1. RbCsCd$_{2}$As$_{2}$ in P$\bar{3}$m1: PBEsol (remark: without LO-TO splitting) highest optical phonon frequency at Γ 189 1/cm
2. Ca$_{3}$AgAl$_{3}$Sn$_{2}$ in P$\bar{6}$2m: WC volume 23 Å³ per atom
3. Pb5SnSe6 in P-3m1: HSE06 theoretical E$_{g}$ (direct) 0.566 eV
4. Cs2CaS2O8 in R-3m: PBEsol Hill-averaged shear modulus G$_{H}$ 10.65 GPa, isotropic Young's modulus in the Voigt–Reuss–Hill (VRH) scheme 28.26 GPa, C$_{11}$ 58.37 GPa, C$_{12}$ 39.73 GPa, C$_{13}$ 14.90 GPa
5. β1-Cu$_{3}$Al in Fm$\bar{3}$m, -1.5% uniaxial strain along [111]: EAM (force field) minimum optical phonon frequency ω$_{min}$ at the Γ point (imaginary modes negative) 215.5 1/cm
6. CuCN$_{2}$ in Cmcm, on the lattice of NiCN2: PBEsol (remark: doubtful: the cells may be in different spin or electronic states, so their differences needn't come from the stated change) theoretical band gap E$_{g}$ 0.0 eV
7. SiSeS in P2/m: r²SCAN+D3(BJ) volume 20 Å³ per atom
8. Rb$_{2}$NaInF$_{6}$ in I4/m, +3.6% biaxial strain in the (110) plane, other dimensions held: PBEsol (remark: without LO-TO splitting) highest optical phonon frequency at Γ 470 1/cm
9. TiSi$_{4}$C$_{5}$ in R3m: PBEsol (remark: without LO-TO splitting) highest optical phonon frequency at Γ 882 1/cm
10. NaZr$_{2}$BiTe$_{2}$ in R$\bar{3}$m: PET-OMAD-S (machine-learned potential) minimum optical phonon frequency ω$_{min}$ at the Γ point (imaginary modes negative) 71.38 1/cm
11. ordered Ga$_{0.2}$Al$_{0.8}$N in Immm: r2SCAN volume 8 Å³ per atom
12. L12 MnZn3 in Pm-3m: LDA (remark: not the ground state) density of states N(E) averaged over approximately E$_{F}$ ± 0.2 eV 0.494 states/eV per atom, average electron speed at the Fermi level 3.902 10⁵ m/s, DOS spin polarization near E$_{F}$ 14.44 %, highest spin moment of any atom 1.892 Bohr magnetons; vs expt.: MnZn3 (α): ordered moment 2.5 μB (for Mn, neutron diffraction)
13. CsHO in Cmc2$_{1}$, -1.5% biaxial strain in the (001) plane: r2SCAN maximum first-shell bond length around hydrogen 0.971 Å, strain perpendicular to the (001) plane 1.630 %
14. CsRb2Bi in Fm-3m: SG4 heat of formation -0.3 eV/atom
15. Ba2Ge3Si in P-6m2: PBEsol volume 27 Å³ per atom
16. MoSnO$_{4}$ in P2$_{1}$3, +3% biaxial strain in the (001) plane: r2SCAN minimum optical phonon frequency ω$_{min}$ at the Γ point (imaginary modes negative) 40.20 1/cm, one-third of the trace of the high-frequency dielectric tensor 4.130, mean long-wavelength refractive index 2.032